Computed values

## monoclinic Br4 Cr1 H1 (C2/c, no. 15)
r2SCAN+U+rVV10 results
number of electrons in occupied 3d states per Cr atom: 4.5
VBM-referenced center of mass of the occupied Cr 3d partial DOS: -2.25 eV
number of electrons in occupied 1s states per H atom: 0.6
VBM-referenced center of mass of the occupied H 1s partial DOS: -5.30 eV
number of electrons in occupied 4p states per Br atom: 5.3
VBM-referenced center of mass of the occupied Br 4p partial DOS: -1.91 eV